WTaSe2S2 (#187) by r²SCAN => total magnetic moment per atom 0.00 μB per atom
BeMnNaGe2 (#129) by r²SCAN => total magnetic moment per atom 0.00 μB per atom
TlCsF2 (#166) by r²SCAN => total magnetic moment per atom 0.00 μB per atom
RbGeBr3 (#161) by r2SCAN+rVV10 => total magnetic moment per atom 0.00 μB per atom